Q: What does DFT-LDA give for Nb$_2$RhCo (space group P4/mmm) (remark: doubtful: it includes the strain energy of another functional's geometry)?
A: The formation energy is -0.26 eV per atom.